RPBE//rev-vdW-DF2 run on reaction AlH(N(CH3)2)* → AlH* + N(CH3)2* on Al-terminated D023-ZrAl3(110) finished: activation barrier from the adsorbed reactant = 0.68 eV
rev-vdW-DF2 run on the reaction SiH2I2* → SiH2I* + I* on Si-terminated tetragonal MoSi2(112) precovered with 1.8 C6H6 per nm², 1.65 nm² cell (remark: this method missed its lab check on clean surfaces' barriers) finished: activation barrier from the adsorbed reactant = 0.33 eV, energy of the transition state relative to the gas-phase reactant = -0.37 eV
r²SCAN+rVV10//rev-vdW-DF2 run on decomposition of SiH3CH3* to CH3* + SiH3* on Si-terminated CoSi2(111) with an overlayer of 16.1 Si atoms nm⁻², in-plane cell area 1.12 nm² (remark: the same calculation in rev-vdW-DF2 missed its lab check on clean surfaces' barriers) finished: activation barrier from the adsorbed reactant = 1.39 eV, reverse activation barrier from the separately adsorbed products = 2.62 eV, energy of the transition state relative to the gas-phase reactant = 1.13 eV, energy of the transition state less that on the clean surface, both relative to the gas = -0.24 eV
r²SCAN+rVV10//rev-vdW-DF2 run on surface reaction NH(ads) → H(ads) + N(ads) on Pt(111) (remark: the same calculation in rev-vdW-DF2 missed its lab check) finished: activation barrier from the adsorbed reactant = 1.35 eV
RPBE//rev-vdW-DF2 run on the reaction AlH3(N(CH3)3)* → AlH3* + N(CH3)3* on Al/Rh-terminated RhAl(110) precovered with 15.8 Rh per nm², 1.01 nm² cell (remark: an adsorbed state may be short-lived; it may split as it lands; only an estimate, as no saddle converged) finished: activation barrier from the adsorbed reactant = 2.01 eV
rev-vdW-DF2 run on CH2N* dissociation to HCN* + H* over N-precovered (8.2 nm⁻²), Al-terminated θ-CuAl2(001), in-plane cell area 1.46 nm² (remark: this method missed its lab check on clean surfaces' barriers; the surface itself rearranges; the layer rearranges into a higher form than its reference, and a lower one may exist; the layer has a lower arrangement that the search missed; the search may have missed a lower arrangement of the layer; may include a further rebuilding of the surface) finished: activation barrier from the adsorbed reactant = 1.05 eV
r²SCAN+rVV10//rev-vdW-DF2 run on reaction Ir(C2H4)2(acac)* → Ir(C2H4)(acac)* + C2H4* on Ir(111) precovered with 5.0 C2H5 per nm², 1.61 nm² cell, acac: acetylacetonate (remark: the same calculation in rev-vdW-DF2 missed its lab check on clean surfaces' barriers; DFT didn't follow the whole path) finished: activation barrier from the adsorbed reactant = 1.78 eV
optB88-vdW//rev-vdW-DF2 run on reaction RhCp(CO)2* → Rh(CO)2* + (Cp)* on Rh(100) (remark: the same calculation in rev-vdW-DF2 missed its lab check; an adsorbate's ring lies on the surface, and has nearly left its metal) finished: activation barrier from the adsorbed reactant = 0.16 eV
optB88-vdW//rev-vdW-DF2 run on reaction SiH3N(CH3)2* → SiH2N(CH3)2* + H* on Si-terminated C54-TiSi2(111) precovered with 3.9 (Cp) per nm², in-plane cell area 1.82 nm² (remark: the same calculation in rev-vdW-DF2 missed its lab check on clean surfaces' barriers; it may split as it lands; the layer has a lower arrangement that the search missed; getting through the layer probably has a higher barrier) finished: activation barrier from the adsorbed reactant = 0.76 eV
RPBE//rev-vdW-DF2 run on reaction Ti(N(CH3)2)2Cl2* → Ti(CH3NCH2)(N(CH3)2)Cl2* + H* on Al-terminated Al3Ti(110) precovered with 5.0 C2H5 per nm², in-plane cell area 1.4 nm² (remark: the barrier may be too high, as the path starts above the reactants' lowest state; the program warned about an electronic state; the layer rearranges into a higher form than its reference, and a lower one may exist; the reactant is unbound in this method, so this means little) finished: activation barrier from the adsorbed reactant = 2.79 eV
RPBE//rev-vdW-DF2 run on reaction SiH3N(CH3)2* → N(CH3)2* + SiH3* on Ru/Si-terminated CsCl-type RuSi(110) precovered with 4.1 N(CH3)2 per nm², in-plane cell area 0.97 nm² (remark: the surface itself rearranges; the layer rearranges into a higher form than its reference, and a lower one may exist; a pose with a barely broken bond is lower; an adsorbed state may be short-lived; the saddle has no imaginary mode on a rigid slab; further bonds break past the saddle; the reactant is unbound in this method, so this means little) finished: activation barrier from the adsorbed reactant = 2.17 eV
r²SCAN+rVV10//rev-vdW-DF2 run on reaction MoCp2Cl2* → MoCp2Cl* + Cl* on Mo(110) precovered with 24.0 B per nm², in-plane cell area 1.75 nm² (remark: the same calculation in rev-vdW-DF2 missed its lab check on clean surfaces' barriers; the search may have missed a lower arrangement of the layer) finished: activation barrier from the adsorbed reactant = 0.38 eV, energy of the transition state relative to the gas-phase reactant = -1.74 eV
optB88-vdW//rev-vdW-DF2 run on the reaction CH2C(O)CHC* → CH2CCHC* + O* on Al-terminated Ni2Al3(10-11) (remark: the same calculation in rev-vdW-DF2 missed its lab check) finished: activation barrier from the adsorbed reactant = 1.29 eV
r²SCAN+rVV10//rev-vdW-DF2 run on the reaction Ru(Me-amd)2(CO)2* → Ru(CH3NC(CH3)NCH2)(Me-amd)(CO)2* + H* on Ru(0001) precovered with 5.0 O per nm², 1.59 nm² cell, Me-amd: N,N'-dimethylacetamidinate (remark: the same calculation in rev-vdW-DF2 missed its lab check on clean surfaces' barriers) finished: activation barrier from the adsorbed reactant = 0.49 eV, energy of the transition state relative to the gas-phase reactant = -4.06 eV, energy of the transition state less that on the clean surface, both relative to the gas = 1.01 eV
r²SCAN+rVV10//rev-vdW-DF2 run on Hf(HBr)(NH2)Br2* → Hf(NH2)Br2* + HBr* on Hf/N-terminated HfN(100) (remark: the same calculation in rev-vdW-DF2 missed its lab check; a structure isn't fully relaxed; a bond is so stretched that an adsorbate may be little more than its pieces; freeing the products takes more than this barrier; the barrier may be far too high, as the path may not begin at the reactant's lowest pose; only an estimate, as no saddle converged; a reactant or product has no intact minimum) finished: activation barrier from the adsorbed reactant = 0.64 eV
optB88-vdW//rev-vdW-DF2 run on the reaction Si2Cl6* → 2 SiCl3* on Si-terminated TaSi2(10-12) precovered with 6.5 CH3 per nm², 1.53 nm² cell (remark: the same calculation in rev-vdW-DF2 missed its lab check on clean surfaces' barriers; the surface itself rearranges; the barrier may be too low, as DFT didn't follow the whole path) finished: activation barrier from the adsorbed reactant = 1.88 eV, energy of the transition state relative to the gas-phase reactant = 1.19 eV
rev-vdW-DF2 run on the reaction CH3CCH3* → CH3CCH2* + H* on Al/Cu-terminated η2-CuAl(001) (axes b < c < a) (remark: this method missed its lab check) finished: activation barrier from the adsorbed reactant = 1.06 eV
r²SCAN+rVV10//rev-vdW-DF2 run on elementary step SiCl4* → SiCl3* + Cl* on Mo3Si(110) (Si termination) with CO pre-adsorbed at 3.0 per nm², in-plane cell area 1.35 nm² (remark: the same calculation in rev-vdW-DF2 missed its lab check on clean surfaces' barriers; DFT didn't follow the whole path) finished: activation barrier from the adsorbed reactant = 0.44 eV
rev-vdW-DF2 run on SiHCl3* → SiHCl2* + Cl* elementary reaction on Si-terminated MnP-type RhSi ((011) facet, axes b < a < c) with an Rh precoverage of 20.2 per nm², in-plane cell area 1.58 nm² (remark: this method missed its lab check on clean surfaces' barriers; an adsorbed state may be short-lived; it may split as it lands; the saddle is mainly another motion than the bond's breaking) finished: activation barrier from the adsorbed reactant = 0.12 eV
r²SCAN+rVV10//rev-vdW-DF2 run on the reaction NiCpN* → Ni(Cp)* + N* on Al-terminated NiAl(100) (remark: the same calculation in rev-vdW-DF2 missed its lab check) finished: activation barrier from the adsorbed reactant = 0.48 eV
rev-vdW-DF2 run on the reaction AlH3(N(CH3)3)* → AlH3* + N(CH3)3* on Al/Sc-terminated Al3Sc(111) precovered with 2.5 Me-amd per nm², 2.03 nm² cell, Me-amd: N,N'-dimethylacetamidinate (remark: this method missed its lab check on clean surfaces' barriers; the layer rearranges into a higher form than its reference, and a lower one may exist; it may split as it lands; only an estimate, as no saddle converged) finished: activation barrier from the adsorbed reactant = 0.53 eV
rev-vdW-DF2 run on reaction Ni(dmap)2* → Ni(CH3N(CH3)CHCH(CH3)O)(dmap)* + H* on Ni/Si-terminated NiSi(111) precovered with 3.9 I per nm², 1.54 nm² cell, dmap: 1-dimethylamino-2-propoxide (remark: this method missed its lab check on clean surfaces' barriers; the barrier may be far too high, as the path may not begin at the reactant's lowest pose; the layer rearranges into a higher form than its reference, and a lower one may exist) finished: activation barrier from the adsorbed reactant = 2.30 eV
optB88-vdW//rev-vdW-DF2 run on dissociation of adsorbed cyclo[C(CH3)(SiH3)CHCHCHCH] into adsorbed MeCp and adsorbed SiH3 on Si-terminated ZrSi2(021), with axes c < a < b (remark: the same calculation in rev-vdW-DF2 missed its lab check) finished: activation barrier from the adsorbed reactant = 0.62 eV, energy of the transition state relative to the gas-phase reactant = -0.56 eV
RPBE//rev-vdW-DF2 run on CCHCHC(a) → 2 CHC(a) over the Al/Ru-terminated RuAl(110) facet finished: activation barrier from the adsorbed reactant = 1.21 eV
rev-vdW-DF2 run on H transfer to the surface (Si3H8* → SiH3SiHSiH3* + H*) on the Si-terminated NbSi2(10-12) slab with a preadsorbed Cl layer of 9.1 atoms nm⁻², in-plane cell area 1.53 nm² (remark: this method missed its lab check on clean surfaces' barriers; the surface itself rearranges; an adsorbed state may be short-lived; it may split as it lands; the layer has a lower arrangement that the search missed; the barrier may be too high, as the path starts above the reactants' lowest state; the layer rearranges into a higher form than its reference, and a lower one may exist; the search may have missed a lower arrangement of the layer; may include a further rebuilding of the surface) finished: activation barrier from the adsorbed reactant = 2.13 eV
rev-vdW-DF2 run on reaction TiF2* → TiF* + F* on Al-terminated γ-TiAl(110) precovered with 17.5 Al per nm², in-plane cell area 1.37 nm² (remark: this method missed its lab check on clean surfaces' barriers) finished: activation barrier from the adsorbed reactant = 0.57 eV, reverse activation barrier from the separately adsorbed products = 0.48 eV, energy of the transition state less that on the clean surface, both relative to the gas = -0.09 eV
rev-vdW-DF2 run on reaction AlH3(N(CH3)3)* → AlH3* + N(CH3)3* on Al-terminated Al3Ta(110) precovered with 17.9 Ta per nm², in-plane cell area 1.4 nm² (remark: this method missed its lab check on clean surfaces' barriers; a bond is so stretched that an adsorbate may be little more than its pieces; an adsorbed state may be short-lived; it may split as it lands; further bonds break past the saddle) finished: activation barrier from the adsorbed reactant = 0.90 eV